DFT results

crystal; system; method; remark; ¹H isotropic hyperfine coupling constant [MHz]; smallest-magnitude eigenvalue of the ¹H hyperfine matrix [MHz]; ¹H hyperfine coupling tensor principal component (intermediate in magnitude) [MHz]; strongest principal hyperfine coupling to the hydrogen-1 nucleus [MHz]
low-density a-InGaZnO4 (ρ = 5.53 g/cm³); "H atom (neighbours Ga at 1.67 Å (which has 4 O), In at 2.00 Å (5 O); nearest O at 2.46 and 2.53 Å) at an O vacancy holding one H (charge 0; as H on metal; the missing O was bonded to 3 In and 1 Ga; nearest metals Ga at 1.9 Å, In at 2.3 Å, In at 2.5 Å, In at 2.8 Å and In at 2.9 Å)"; HSE06 on r2SCAN geometries; "not checked against measurements; a learned potential made the glass; this form is never the stable one in HSE06"; 18.7; 16.8; 17.6; 21.9